According to r²SCAN with a full core hole, an O atom (neighbours Ga at 1.82 Å (which has 5 O), In at 2.03 Å (6 O), Zn at 2.25 Å (5 O)) in amorphous-phase InGaZnO4 (defect-free quenched configuration #5, spectral broadening 1 eV, measured ZnO peak used as the energy calibration standard) (remark: not checked against measurements; a learned potential made the glass) has an O K-edge absorption cross section at the 1st of 2 peaks of 1.09 Mb and an O K-edge absorption cross section at the 2nd of 2 peaks of 0.72 Mb.